Simulation summary

Within r2SCAN, an In atom (with a share of the trapped electrons; neighbours O at 2.08, 2.12 and 2.30 Å; nearest metal Zn at 2.50 Å; 2.98 Å from the defect) at an O vacancy holding one H (charge -1; as H on metal; the missing O was bonded to 1 In and 3 Zn; nearest metals Zn at 1.7 Å, Zn at 1.9 Å, Zn at 2.6 Å, In at 3.1 Å and Ga at 3.3 Å) in InGaZnO4 (amorphous) (remark: not checked against measurements; a learned potential made the glass; metals trap two of the electrons, and in HSE06 such forms are almost never as stable as charge +1; without the cell's charged background, about 0.2 eV higher per unit of positive charge; with the core hole its sign may differ) is found to have an In 1s binding energy shift in the initial-state approximation, relative to the In mean in the pristine film of 0.28 eV and an In 1s binding energy shift in the initial-state approximation, relative to the same atom without the defect of 0.40 eV.
Within r2SCAN, an In atom (bonded to 5 O; 3.63 Å from the defect) at an O vacancy holding two H (charge 0; as two H on metals; the missing O was bonded to 3 In; nearest metals In at 1.9 Å, In at 2.1 Å, In at 2.1 Å, In at 3.7 Å and In at 3.7 Å) in amorphous In-Ga-O with In:Ga = 3:1 (remark: not checked against measurements; a learned potential made the glass; with the core hole its sign may differ) is found to have an In 1s binding energy shift in the initial-state approximation, relative to the In mean in the pristine film of -0.15 eV and an In 1s binding energy shift in the initial-state approximation, relative to the same atom without the defect of 0.07 eV.
An In atom (bonded to 5 O; 3.79 Å from the defect) at interstitial H (charge +1; as a hydroxyl; nearest metals In at 2.5 Å, Ga at 2.7 Å, In at 2.7 Å, In at 2.9 Å and Ga at 2.9 Å) in amorphous oxide with a metal composition of In:Ga:Zn = 2:1:2 was studied in r2SCAN (remark: not checked against measurements; a learned potential made the glass; without the cell's charged background, about 0.2 eV higher per unit of positive charge; with the core hole its sign may differ), where its In 1s binding energy shift in the initial-state approximation, relative to the In mean in the pristine film equals -0.10 eV and its In 1s binding energy shift in the initial-state approximation, relative to the same atom without the defect equals 0.01 eV.
An In atom (bonded to 6 O; 3.82 Å from the defect) at interstitial H (charge -1; as H on metal; nearest metals In at 1.8 Å, In at 2.1 Å, Zn at 2.2 Å, Zn at 2.8 Å and Ga at 3.0 Å) in amorphous oxide with a metal composition of In:Ga:Zn = 4:1:1 was studied in r2SCAN (remark: not checked against measurements; a learned potential made the glass; the structure isn't a minimum in HSE06; usually not the lowest form at this charge; without the cell's charged background, about 0.2 eV higher per unit of positive charge; with the core hole its sign may differ), where its In 1s binding energy shift in the initial-state approximation, relative to the In mean in the pristine film equals 0.31 eV and its In 1s binding energy shift in the initial-state approximation, relative to the same atom without the defect equals 0.01 eV.
Within r2SCAN, an In atom (bonded to 5 O; to 6 O without the defect; 2.52 Å from the defect) at an O vacancy (charge +2; the missing O was bonded to 3 In and 1 Ga; nearest metals Ga at 2.0 Å, In at 2.3 Å, In at 2.5 Å, In at 2.7 Å and In at 3.3 Å) in amorphous In-Ga-O with In:Ga = 1:1 (remark: not checked against measurements; a learned potential made the glass; without the cell's charged background, about 0.2 eV higher per unit of positive charge; with the core hole its sign may differ) is found to have an In 1s binding energy shift in the initial-state approximation, relative to the In mean in the pristine film of -0.04 eV and an In 1s binding energy shift in the initial-state approximation, relative to the same atom without the defect of 0.24 eV.
An In atom (bonded to 5 O; to 6 O without the defect; 2.51 Å from the defect) at an O vacancy holding one H (charge +1; as H on metal; the missing O was bonded to 1 In, 1 Ga and 2 Zn; nearest metals Zn at 2.0 Å, Zn at 2.0 Å, In at 2.5 Å, Ga at 2.9 Å and Ga at 3.2 Å) in amorphous In-Ga-Zn oxide (In:Ga:Zn = 3:1:2) was studied in r2SCAN (remark: not checked against measurements; a learned potential made the glass; without the cell's charged background, about 0.2 eV higher per unit of positive charge; with the core hole its sign may differ), where its In 1s binding energy shift in the initial-state approximation, relative to the In mean in the pristine film equals 0.39 eV and its In 1s binding energy shift in the initial-state approximation, relative to the same atom without the defect equals 0.18 eV.
An In atom (bonded to 5 O; 2.60 Å from the defect) at interstitial H (charge +1; as a hydroxyl; nearest metals Zn at 2.3 Å, Zn at 2.5 Å, In at 2.6 Å, Zn at 2.9 Å and In at 2.9 Å) in amorphous In-Zn-O with In:Zn = 1:1 was studied in r2SCAN (remark: not checked against measurements; a learned potential made the glass; without the cell's charged background, about 0.2 eV higher per unit of positive charge; with the core hole its sign may differ), where its In 1s binding energy shift in the initial-state approximation, relative to the In mean in the pristine film equals 0.37 eV and its In 1s binding energy shift in the initial-state approximation, relative to the same atom without the defect equals -0.01 eV.
An In atom (bonded to 5 O; 3.64 Å from the defect) at interstitial H (charge -1; as H on metal; nearest metals In at 1.8 Å, In at 1.9 Å, In at 3.2 Å, In at 3.3 Å and In at 3.4 Å) in amorphous In2O3 was studied in r2SCAN (remark: not checked against measurements; a learned potential made the glass; usually not the lowest form at this charge; includes a lasting rearrangement of the glass; without the cell's charged background, about 0.2 eV higher per unit of positive charge; with the core hole its sign may differ), where its In 1s binding energy shift in the initial-state approximation, relative to the In mean in the pristine film equals 0.43 eV and its In 1s binding energy shift in the initial-state approximation, relative to the same atom without the defect equals 0.08 eV.
An In atom (bonded to 4 O; to 5 O without the defect; 3.07 Å from the defect) at an O vacancy holding one H (charge +1; as H on metal; the missing O was bonded to 4 In; nearest metals In at 2.2 Å, In at 2.2 Å, In at 2.5 Å, In at 3.1 Å and Zn at 3.4 Å) in amorphous In-Ga-Zn oxide (In:Ga:Zn = 10:1:1) was studied in r2SCAN (remark: not checked against measurements; a learned potential made the glass; without the cell's charged background, about 0.2 eV higher per unit of positive charge; with the core hole its sign may differ), where its In 1s binding energy shift in the initial-state approximation, relative to the In mean in the pristine film equals 0.46 eV and its In 1s binding energy shift in the initial-state approximation, relative to the same atom without the defect equals 0.10 eV.
Within r2SCAN, an In atom (bonded to 6 O; to 5 O without the defect; 3.81 Å from the defect) at an O vacancy holding one H (charge +1; as H on metal; the missing O was bonded to 2 Ga and 1 Zn; nearest metals Ga at 1.7 Å, Zn at 1.9 Å, Ga at 2.1 Å, Ga at 2.9 Å and In at 3.5 Å) in amorphous oxide with a metal composition of In:Ga:Zn = 1:3:2 (remark: not checked against measurements; a learned potential made the glass; without the cell's charged background, about 0.2 eV higher per unit of positive charge; with the core hole its sign may differ) is found to have an In 1s binding energy shift in the initial-state approximation, relative to the In mean in the pristine film of 0.18 eV and an In 1s binding energy shift in the initial-state approximation, relative to the same atom without the defect of 0.08 eV.
Within r2SCAN, an In atom (bonded to 6 O; to 5 O without the defect; 2.60 Å from the defect) at an O vacancy holding one H (charge +1; as H on metal; the missing O was bonded to 2 In and 2 Zn; nearest metals In at 1.9 Å, Zn at 2.5 Å, In at 2.6 Å, Zn at 3.0 Å and Zn at 3.4 Å) in amorphous oxide with a metal composition of In:Ga:Zn = 1:1:2 (remark: not checked against measurements; a learned potential made the glass; without the cell's charged background, about 0.2 eV higher per unit of positive charge; with the core hole its sign may differ) is found to have an In 1s binding energy shift in the initial-state approximation, relative to the In mean in the pristine film of 0.46 eV and an In 1s binding energy shift in the initial-state approximation, relative to the same atom without the defect of 0.32 eV.
Within r2SCAN, an In atom (bonded to 5 O and 1 H; to 6 O without the defect; 2.42 Å from the defect) at an O vacancy holding two H (charge +2; as one H on metal and a hydroxyl; the missing O was bonded to 1 In and 3 Zn; nearest metals Zn at 1.9 Å, Zn at 1.9 Å, In at 2.4 Å, Zn at 2.5 Å and Zn at 3.0 Å) in amorphous In-Zn-O with In:Zn = 1:3 (remark: not checked against measurements; a learned potential made the glass; without the cell's charged background, about 0.2 eV higher per unit of positive charge; with the core hole its sign may differ) is found to have an In 1s binding energy shift in the initial-state approximation, relative to the In mean in the pristine film of 0.23 eV and an In 1s binding energy shift in the initial-state approximation, relative to the same atom without the defect of 0.34 eV.
An In atom (with a share of the trapped electrons; neighbours O at 2.05, 2.15, 2.21 and 2.24 Å; nearest metal Ga at 2.60 Å; 4.67 Å from the defect) at an O vacancy holding one H (charge -1; as H on metal; the missing O was bonded to 2 In, 1 Ga and 1 Zn; nearest metals In at 2.0 Å, Zn at 2.0 Å, Ga at 2.5 Å, In at 2.6 Å and Zn at 3.1 Å) in amorphous oxide with a metal composition of In:Ga:Zn = 1:3:6 was studied in r2SCAN (remark: not checked against measurements; a learned potential made the glass; the structure isn't a minimum in HSE06; metals trap two of the electrons, and in HSE06 such forms are almost never as stable as charge +1; includes a lasting rearrangement of the glass; without the cell's charged background, about 0.2 eV higher per unit of positive charge; with the core hole its sign may differ), where its In 1s binding energy shift in the initial-state approximation, relative to the In mean in the pristine film equals -0.06 eV and its In 1s binding energy shift in the initial-state approximation, relative to the same atom without the defect equals -0.03 eV.
An In atom (bonded to 4 O and 1 H; to 5 O without the defect; 1.79 Å from the defect) at an O vacancy holding one H (charge -1; as H on metal; the missing O was bonded to 2 In and 2 Zn; nearest metals Zn at 1.9 Å, In at 1.9 Å, Zn at 2.3 Å, In at 2.6 Å and Zn at 3.7 Å) in amorphous oxide with a metal composition of In:Ga:Zn = 2:1:3 was studied in r2SCAN (remark: not checked against measurements; a learned potential made the glass; it may ionize in a larger cell; metals trap two of the electrons, and in HSE06 such forms are almost never as stable as charge +1; without the cell's charged background, about 0.2 eV higher per unit of positive charge; with the core hole its sign may differ), where its In 1s binding energy shift in the initial-state approximation, relative to the In mean in the pristine film equals 0.15 eV and its In 1s binding energy shift in the initial-state approximation, relative to the same atom without the defect equals 0.39 eV.
Within r2SCAN, an In atom (bonded to 5 O; 2.19 Å from the defect) at an O vacancy (charge +2; the missing O was bonded to 2 In and 1 Ga; nearest metals Ga at 1.9 Å, In at 2.2 Å, In at 2.2 Å, In at 3.4 Å and In at 3.8 Å) in amorphous oxide with a metal composition of In:Ga:Zn = 3:1:1 (remark: not checked against measurements; a learned potential made the glass; includes a lasting rearrangement of the glass; without the cell's charged background, about 0.2 eV higher per unit of positive charge; with the core hole its sign may differ) is found to have an In 1s binding energy shift in the initial-state approximation, relative to the In mean in the pristine film of 0.68 eV and an In 1s binding energy shift in the initial-state approximation, relative to the same atom without the defect of 0.23 eV.
Within r2SCAN, an In atom (bonded to 6 O; 3.89 Å from the defect) at an O vacancy (charge +2; the missing O was bonded to 1 In, 1 Ga and 2 Zn; nearest metals Zn at 1.9 Å, In at 2.4 Å, Zn at 2.8 Å, Ga at 2.8 Å and Ga at 3.6 Å) in amorphous oxide with a metal composition of In:Ga:Zn = 2:1:1 (remark: not checked against measurements; a learned potential made the glass; includes a lasting rearrangement of the glass; without the cell's charged background, about 0.2 eV higher per unit of positive charge; with the core hole its sign may differ) is found to have an In 1s binding energy shift in the initial-state approximation, relative to the In mean in the pristine film of 0.36 eV and an In 1s binding energy shift in the initial-state approximation, relative to the same atom without the defect of 0.48 eV.
An In atom (with a share of the trapped electrons; neighbours O at 2.10, 2.13, 2.17 and 2.28 Å; nearest metal In at 2.83 Å; 4.34 Å from the defect) at interstitial H (charge -1; as a hydroxyl; nearest metals In at 2.4 Å, In at 2.7 Å, In at 2.7 Å, In at 2.7 Å and In at 2.8 Å) in amorphous In-Zn-O with In:Zn = 5:1 was studied in r2SCAN (remark: not checked against measurements; a learned potential made the glass; it may ionize in a larger cell; metals trap two of the electrons, and in HSE06 such forms are almost never as stable as charge +1; without the cell's charged background, about 0.2 eV higher per unit of positive charge; with the core hole its sign may differ), where its In 1s binding energy shift in the initial-state approximation, relative to the In mean in the pristine film equals 0.05 eV and its In 1s binding energy shift in the initial-state approximation, relative to the same atom without the defect equals -0.17 eV.
An In atom (bonded to 6 O; 3.96 Å from the defect) at an O vacancy holding one H (charge -1; as H on metal; the missing O was bonded to 3 In and 1 Zn; nearest metals In at 1.9 Å, In at 2.2 Å, In at 2.2 Å, In at 2.4 Å and Zn at 2.9 Å) in amorphous oxide with a metal composition of In:Ga:Zn = 4:2:3 was studied in r2SCAN (remark: not checked against measurements; a learned potential made the glass; it may ionize in a larger cell; metals trap two of the electrons, and in HSE06 such forms are almost never as stable as charge +1; without the cell's charged background, about 0.2 eV higher per unit of positive charge; with the core hole its sign may differ), where its In 1s binding energy shift in the initial-state approximation, relative to the In mean in the pristine film equals -0.07 eV and its In 1s binding energy shift in the initial-state approximation, relative to the same atom without the defect equals -0.10 eV.
Within r2SCAN, an In atom (bonded to 6 O; 3.72 Å from the defect) at interstitial H (charge +1; as a hydroxyl; nearest metals Ga at 2.5 Å, Ga at 2.5 Å, Ga at 2.7 Å, Ga at 2.7 Å and Ga at 2.8 Å) in amorphous oxide with a metal composition of In:Ga:Zn = 1:4:1 (remark: not checked against measurements; a learned potential made the glass; without the cell's charged background, about 0.2 eV higher per unit of positive charge; with the core hole its sign may differ) is found to have an In 1s binding energy shift in the initial-state approximation, relative to the In mean in the pristine film of 0.18 eV and an In 1s binding energy shift in the initial-state approximation, relative to the same atom without the defect of 0.06 eV.
Within r2SCAN, an In atom (bonded to 6 O; 3.49 Å from the defect) at an O vacancy (charge +2; the missing O was bonded to 2 In and 2 Ga; nearest metals In at 2.2 Å, Ga at 2.2 Å, Ga at 2.3 Å, In at 2.4 Å and In at 3.0 Å) in amorphous In-Ga-Zn oxide (In:Ga:Zn = 3:2:1) (remark: not checked against measurements; a learned potential made the glass; includes a lasting rearrangement of the glass; without the cell's charged background, about 0.2 eV higher per unit of positive charge; with the core hole its sign may differ) is found to have an In 1s binding energy shift in the initial-state approximation, relative to the In mean in the pristine film of 0.24 eV and an In 1s binding energy shift in the initial-state approximation, relative to the same atom without the defect of 0.04 eV.
An In atom (bonded to 5 O; 2.27 Å from the defect) at an O vacancy holding one H (charge -1; as H on metal; the missing O was bonded to 1 In and 3 Zn; nearest metals Zn at 1.8 Å, Zn at 2.2 Å, In at 2.3 Å, Zn at 2.5 Å and Zn at 3.1 Å) in amorphous In-Zn-O with In:Zn = 1:5 was studied in r2SCAN (remark: not checked against measurements; a learned potential made the glass; it may ionize in a larger cell; metals trap two of the electrons, and in HSE06 such forms are almost never as stable as charge +1; without the cell's charged background, about 0.2 eV higher per unit of positive charge; with the core hole its sign may differ), where its In 1s binding energy shift in the initial-state approximation, relative to the In mean in the pristine film equals 0.13 eV and its In 1s binding energy shift in the initial-state approximation, relative to the same atom without the defect equals 0.00 eV.